Computed values

Within HSE06 on r²SCAN geometries, an O atom (bonded to 1 In and 3 Zn; 3.41 Å from the defect) at an O vacancy (charge 0; the missing O was bonded to 2 In, 1 Ga and 1 Zn; nearest metals In at 1.8 Å, Zn at 1.9 Å, Ga at 2.2 Å, In at 2.7 Å and Zn at 3.2 Å) in am-InGaZnO4 (remark: such values missed their lab check; a learned potential made the glass) is found to have a quadrupole coupling C_Q of ¹⁷O of 3.72 MHz.